Computed values

formula  symmetry  method  result
Ra2TiO3(TeO3)  R3m  r2SCAN  net magnetic moment μ 0.0 μB/atom
RbH₂SBr  Pmma  r2SCAN+rVV10  heat of formation -0.9 eV/atom
VBr4  Cmmm  r2SCAN+rVV10  net magnetic moment μ 0.2 μB/atom
LiGd₂AuO₆  P2₁/c  PBE  heat of formation -2.1 eV/atom